DFT results

Crystal  Space group  Functional  Enthalpy of mixing ΔH_mix from the P3̄m1 end members PtO₂ and PtS₂ [meV per atom]
O5 Pt3 S1  R3, rhombohedral  RPA@r²SCAN  47.23